Simulation summary

According to r²SCAN, HfAg3NaS4 [P-43m, no. 215] has an average volume per atom of 25.3 A^3/atom.